Within r2SCAN, lithium at an interstitial site complexed with tin substituting for hafnium in monoclinic HfO2 (total magnetic moment 0 μB for q = +1 and 1 μB for q = 0) (remark: one charge is never the lowest (negative U); from an extrapolated curve; such barriers missed their lab check, and real ones can be far lower) is found to have an electron capture barrier E_b (classical, CCD, initial charge state q = +1) of 0.01 eV and a Marcus barrier for electron capture in charge state +1 of 0.02 eV. the gas-phase ligand exchange Ni(CH2CHCH2)Cp + SiH(CH3)3 → NiHCp + Si(CH2CHCH2)(CH3)3 was studied in transition-state theory with Eckart tunneling on PBE0-D3(BJ)//ωB97X-D3(BJ) (remark: not checked against measurements; part of the path wasn't followed, so the barrier may be higher; needs a change of spin, so may be far slower), where its log10(k_∞/cm³ molecule⁻¹ s⁻¹) at 100 °C on the singlet surface equals -30.4, its log10(k_∞/cm³ molecule⁻¹ s⁻¹) at 200 °C on the singlet surface equals -27.2, its log10(k_∞/cm³ molecule⁻¹ s⁻¹) at 300 °C on the singlet surface equals -25.0 and its log10(k_∞/cm³ molecule⁻¹ s⁻¹) at 400 °C on the singlet surface equals -23.5.